DFT results

Compound, Symmetry, Case, Theory, Remark, Result
In4AlN2As3, "P1, No. 1", "neutral point defect V_As (site 1 of 3), simulation box of 30 atoms", r2SCAN, -, average nearest-neighbor outward relaxation at the defect site -0.231 angstrom; maximum host-atom displacement 0.396 angstrom
CoS2Cl2, "C2/m, No. 12", -, TM, doubtful: it includes the strain energy of another functional's geometry, formation energy from the elements -0.56 eV atom⁻¹
Ti4Fe5Al, "P4/mmm, No. 123", -, EAM (force field), without LO-TO splitting, ω_max(Γ) 270 1/cm
Pb5Sn2Se7(001) slab, "C2/m, No. 12", t_film = 9.5 Å, MS0, -, conduction band minimum below the vacuum level 3.96 eV